DFT results

We ran DFT-HSE06 on F on O's site next to N on O's site in wurtzite ZnO in P63mc (in its lowest form at each charge) (remark: not checked against measurements) and found that its relaxation volume of the defect with charge +1, electron chemical potential at the VBM is 7.0 Å3, its relaxation volume ΔV_rel of the +1 charge state, Fermi energy at the conduction band edge is 9.6 Å3, its change in formation energy per unit tensile biaxial strain in the (001) plane for charge state +1 with the Fermi level at the valence band maximum is -60 meV/%, its strain derivative of the defect formation energy for uniaxial stress along [100] (tensile strain positive), charge state +1, E_F at the VBM, minimum over defect orientations is -32 meV/% and its strain coefficient of the formation energy (tension positive) for uniaxial loading along [100] with free lateral relaxation, most positive over orientations, charge +1, Fermi level at E_V is 12 meV/%.
We ran DFT-r2SCAN on interstitial nitrogen in Pt2Al3 intermetallic in P-3m1 and found that its ΔV_rel, 180-site supercell is 7.3 Å3, its distance from the point-defect atom to the closest aluminum atom is 1.89 Å and its Bader charge on the N point-defect atom is -2.21 e.